Calculated properties

RhAl (P2_13, cubic)
functional: PET-OMAD-S (machine-learned potential)
compression modulus: 178 GPa

Na2PdCl6 (R-3)
functional: rev-vdW-DF2
compression modulus: 17 GPa